Computed values

Crystal & System & Theory & Remark & log10 of the uptake rate ratio of Ru(0001) to HfO2 at 150 °C & log10 of the uptake rate ratio of Ru(0001) to HfO2 at 250 °C & log10 of the uptake rate ratio of Ru(0001) to HfO2 at 350 °C \\
\hline
pair of bare Ru(0001) and, as its reference, amorphous HfO2 with 6.7 OH/nm² & initial uptake of (cyclopentadienyl)tris(dimethylamido)hafnium after the inhibitor diethyl sulfide (100 Pa; a full layer wherever it stays), under 10 Pa of precursor & transition-state theory on optB88-vdW//r²SCAN+rVV10 (no better than guessing on published processes) & r2SCAN+rVV10 missed its lab check on sticking probabilities; first steps on ideal surfaces, not a film's selectivity; one patch of a glass that a learned potential made; this approach missed its lab check on selectivity; uptake on Ru(0001) is rough & -11.2 & -11.2 & -11.1 \\